InGaZnO4 (amorphous, quench rate = 3 K/ps), In atom (bonded to 5 O; to 6 O without the defect; 2.06 Å from the defect) at an O vacancy (charge 0; the missing O was bonded to 3 In; nearest metals In at 1.7 Å, In at 2.1 Å, In at 2.4 Å, Ga at 2.9 Å and Ga at 3.5 Å); LAK on r2SCAN geometries (remark: such values missed their lab check, which had only other elements; a learned potential made the glass); C_Q (e²qQ/h) of ¹¹⁵In: -104 MHz